Simulation summary

formula & space group & theory & volume per atom [Å³ per atom] \\
\hline
MoP2 & Cmc21 & DFT (r2SCAN) & 14.8 \\